trigonal In1 Si1 Te3 (space group P-31m) ([1-100] axis strained uniaxially by -1.6%) was studied in HSE06+D3, where its lowest ω_opt(Γ) (< 0 if imaginary) equals 34.28 1/cm.